crystal	space group	theory	remark	calculated bandgap [eV]
Pb4SnSe2Te3	R3m	HSEsol+SOC	doubtful: the k-points may have missed a band edge, or a crossing of bands	0.17